DFT results

Compound & Space group & System & Functional & Result \\
\hline
Ta5TiC6 & C2/m & +2.4% biaxial strain in the (001) plane & SevenNet-0 (machine-learned potential) & E(ε) − E(0) 17.16 meV/atom; mean in-plane normal stress in the tension-positive convention 10.24 GPa \\
ReMoSe4 & P-3m1 & - & PBE+D3(BJ) & formation enthalpy -0.39 eV per atom \\